First-principles data

Cd2 Cl6 Zn1, freestanding sheet, both in-plane lattice constants changed by +1.2%; PBE+D3; ionisation energy 7.99 eV